Simulation summary

| Formula | Symmetry | Method | Result |
|---|---|---|---|
| FeV2O4 | C2/c, #15 | r²SCAN+U shifted to the HSE06 gap | refractive index at long wavelengths 2.25; electronic permittivity 5.07; refractive index at 589 nm 2.50; birefringence at long wavelengths 0.109; birefringence at 589 nm 0.167; onset of direct absorption at 1 per μm 2.34 eV |
| Mo2(PO4)(P2O7) | C2 | r²SCAN+U shifted to the HSE06 gap | theoretical onset above band gap 0.03 eV; onset of direct absorption at 10 per μm 1.48 eV; direct absorption at 589 nm 2.1 per μm; efficiency of an ideal solar cell 0.5 μm thick by direct absorption 27.1 % |